Computed values

At the ωB97X-D3(BJ) level, gaseous GaMe3(thf) (name: trimethyl(tetrahydrofuran)gallium) shows a central atom–ligand distance d(Ga–C) of 1.994 Å, an interatomic distance d(Ga-O) of 2.161 Å, a smallest ∠(C–Ga–C) of 118 deg, a widest angle at gallium between two Ga–C bonds of 119 deg, a minimum bond angle θ(C–Ga–O) of 97 deg and a θ_max(C–Ga–O) of 98 deg.
According to ωB97X-D3(BJ), the product complex (PC) for the ligand exchange Ga(C2H5)(CH3)2(g) + Zn(C2H5)2(g) → Ga(C2H5)2(CH3)(g) + Zn(C2H5)(CH3)(g) (singlet) has a scissile Ga–C bond distance of 2.57 Å, a Mayer bond order of the Ga–C bond broken in the reaction of 0.15, a scissile Zn–C bond distance of 2.82 Å, a Mayer bond order of the Zn–C bond broken in the reaction of 0.06, a Ga-C internuclear distance for the bond formed in going from reactants to products of 2.01 Å and a bond order (Mayer) of the Ga–C bond formed on going from reactants to products of 0.93.
At the ωB97X-D3(BJ) level, gas-phase ligand exchange between Ga(CH3)3 and SiF4 to form Ga(CH3)2F and SiF3CH3 shows a length of the reacting Ga–C bond in the first reactant of 1.97 Å, a BO_Mayer(Ga–C) of the reacting bond in reactant 1 of 1.03, a Ga Hirshfeld charge (first reactant) of 0.52 e, a length of the reacting Si–F bond in the second reactant of 1.57 Å, a Mayer's bond order for the reacting silicon-fluorine bond in the second-listed reactant of 1.20 and a Hirshfeld charge of the silicon atom in the second reactant of 0.69 e.